Simulation summary

Crystal & Case & Theory & Remark & log10 of the net rate per site in s⁻¹ at 150 °C, for this reaction in the absence of competing ones & log10 of the net rate per site in s⁻¹ at 250 °C, for this reaction in the absence of competing ones & log10 of the net rate per site in s⁻¹ at 350 °C, for this reaction in the absence of competing ones \\
\hline
a-SiO$_2$ (4.1 OH/nm²) & reaction [C2H3O2]* + HfCpCl3 → Cl* + [C2H3O2]Hf(C5H5)Cl2 (HfCpCl3 = trichloro(cyclopentadienyl)hafnium) at a full inhibitor layer of acetic acid (bound by AcOH + OH* → C2H3O2* + H2O; 3.4 per nm²), less one molecule per cell,, 1.45 nm² supercell, gas pressure 10 Pa & transition-state theory on rev-vdW-DF2//r2SCAN+rVV10 & not checked against measurements; an unconfirmed saddle; one patch of a glass that a learned potential made; the slab has a lower form; with estimated vibrations & -5.0 & -4.2 & -3.7 \\